rev-vdW-DF2 gives the reaction Al(CH3)Br* → Al(CH3)* + Br* on W(110) (remark: this method puts whole depositions too far uphill; a bond is so stretched that an adsorbate may be little more than its pieces) a reaction energy (each species adsorbed separately) of -0.34 eV.
scalar-relativistic PBE0 gives a pair of neutral Rb and Ta atoms in vacuum (lowest electronic state obtained, classical binary collision, repulsive part of the potential only, energy in the centre-of-mass frame) (remark: not checked against measurements) a momentum-transfer cross section (at 100 eV) of 5.13 Å², a momentum-transfer cross section (at 300 eV) of 3.24 Å², a momentum-transfer cross section (at 1000 eV) of 1.81 Å² and a momentum-transfer cross section (at 3000 eV) of 1.00 Å².
DFT-r2SCAN gives the asymmetric 51.7° grain boundary (6 -8 5)/(2 0 -1) (Σ25) in CsCl-type NiAl (remark: not checked against measurements; may depend on the cell's size) a grain boundary energy of 1.22 J/m².
ωB97X-D3(BJ) predicts that gaseous Hf(cyclo[NSiH2NHSiH2])Cl3 has a dipole moment of 3.44 D.
r2SCAN-D4//ωB97X-D3(BJ) gives the gas-phase dissociative electron attachment e⁻ + TaCl3(OiPr) → TaCl2(OiPr) + Cl⁻ (remark: not checked against measurements) a thermochemical threshold energy at 0 K of 0.86 eV.
transition-state theory on rev-vdW-DF2//r2SCAN+rVV10 predicts that the reaction Ru(EtCp)2 → C14H17Ru* + H* (by C-H scission; Ru(EtCp)2 = bis(ethylcyclopentadienyl)ruthenium) at a full inhibitor layer of hexamethyldisilazane (bound by SiMe3(NHSiMe3) → Si2C6H18N* + ½ H2; 1.9 per nm²) on clean Ru(0001) surface (A = 1.57 nm², P = 10 Pa) (remark: not checked against measurements; assumes that the H is carried off; with estimated vibrations) has a log10 of the net rate per site in s⁻¹, ignoring competing reactions (150 °C) of -4.3, a log10 of the net rate per site in s⁻¹, ignoring competing reactions (250 °C) of -3.8 and a log10 of the net rate per site in s⁻¹, ignoring competing reactions (350 °C) of -3.4.
DFT-r2SCAN predicts that interstitial O in non-crystalline InGaZnO4 (site with a peroxo bridge for q = 0, linking two Ga (1.91, 2.08 Å) on one O to Zn (2.00 Å) and In (2.17 Å) on the other) (remark: a learned potential made the glass; not checked against measurements, and a related check on crystals missed; a single hole may be bound too weakly; one site in one model; a lower form of another sort isn't counted) has a transition level below conduction band (0/-1) of 0.45 eV and a transition level above valence band (0/-1) of 0.84 eV.
r2SCAN-D4//ωB97X-D3(BJ) gives gas-phase negative ion formation via e⁻ + AuF3 → AuF2⁻ + F (remark: not checked against measurements) a thermochemical threshold energy at 0 K of -2.01 eV.
r2SCAN+rVV10 gives oxygen-doped wurtzite AlN (6.25% of the anion sites) with 2.08% compensating cation vacancies ((0001)-oriented film, -2% biaxial strain, Al47N45O3 supercell) (remark: not checked against measurements) a lattice constant a of 3.042 Å and a lattice constant c of 5.016 Å.
DFT (LDA) predicts that the AbA BcB AbA CaC AcA polytype of 5-layer MoS2 (sites labeled bottom to top, uppercase for anions and lowercase for cations) (remark: not checked against measurements) has a valence band maximum relative to the vacuum above of -5.312 eV and a conduction band minimum relative to the vacuum above of -4.559 eV.
LAK + defect scattering theory gives a native Si interstitial in ScSi (Cmcm) (remark: not checked against measurements) a residual resistivity in the dilute limit (averaged over directions) of 44.5 μΩ cm per at.%.
ωB97X-D3(BJ) gives gaseous NiCl(NH2)⁺ (doublet, cation of: amidochloronickel) (remark: a ground state's spin is unsure) a Hirshfeld charge on the Ni atom of 0.63 e, a Hirshfeld charge on the Cl atom of -0.03 e, a Hirshfeld charge on the amido ligand of 0.41 e, a Hirshfeld spin population on the Ni atom of 1.59, a Hirshfeld spin population on the Cl atom of 0.30 and a Hirshfeld spin population on the amido ligand of -0.89.
r2SCAN on HSE06 geometries predicts that Co incorporated on the Zn sublattice in ZnO (charge 0, spin 3/2, about C3v symmetry, nucleus: Zn with 4 O at 1.97 to 1.98 Å, 3.21 Å from the atom with the most spin, mean of 3 alike) (remark: the isotropic part lacks core polarization) has an isotropic ⁶⁷Zn hyperfine coupling a of 0.53 MHz and an axial ⁶⁷Zn hyperfine coupling b (A∥ = a + 2b) of 0.16 MHz.
transition-state theory on r2SCAN+rVV10 gives HfCl4 adsorbed on a full inhibitor layer of acetylacetone (enol) (bound by Hacac + OH* → C5H7O2* + H2O; 2.5 per nm²), less one molecule per cell, on non-crystalline RuO2 skin on Ru(0001) carrying 3.8 OH groups per nm² (native oxide of ruthenium, modelled) (A = 1.57 nm², P = 10 Pa) (remark: not checked against measurements; one patch of a glass that a learned potential made; with estimated vibrations) a log10 of the equilibrium fractional coverage by the intact molecule, ignoring reactions (250 °C) of 0.0.
rev-vdW-DF2//r2SCAN+rVV10 predicts that MoO2Cl2 adsorbed on a full inhibitor layer of trimethoxy(propyl)silane (bound by Si(nPr)(OMe)3 → SiC5H13O2* + CH2O* + ½ H2; 2.0 per nm²) on bare Mo(110) (1.54 nm² cell) (remark: not checked against measurements; it binds more strongly between the inhibitors; the adsorbed precursor is ionized, so this holds only at about one per cell) has a molecular adsorption energy (negative if bound) of -0.94 eV.
r2SCAN+rVV10 gives one Br atom on free-standing monolayer h-BN with a single N vacancy (the relaxed defect's two sides differ, and one is called the upper, where it lands from above) a height above the sheet's mid-plane of 2.38 Å, a Bader charge of Br of -0.63 e, a magnetic moment in the PAW sphere of Br of 0.00 μB, a shortest distance from the guest Br to the sheet's B of 2.00 Å, a largest displacement of an atom of the sheet of 0.83 Å and a net spin moment of 0.00 μB.